HSE06 run on TiIn2F6(010) surface (C2/m, No. 12), 7.5 Å film finished: calculated Eg^dir = 2.834 eV
SG4 run on InZn2Ca2 (P4/mbm, No. 127) finished: density of electronic states g(E) within roughly 0.4 eV on either side of the Fermi level = 0.590 states/eV per atom
r2SCAN+SOC run on Bi2SnBa2 (P4/mbm, No. 127), V(Ba)^{0}, 30-atom cell, from the pure elements (remark: doubtful: it includes the strain energy of another functional's geometry) finished: ΔEf = 2.60 eV
vdW-DF3-opt2 run on GaSc4C2Sb(11-20) surface (P-6m2, No. 187), 6.6 Å film finished: density of electronic states g(E) within roughly 0.2 eV on either side of the Fermi level = 0.307 states/eV per atom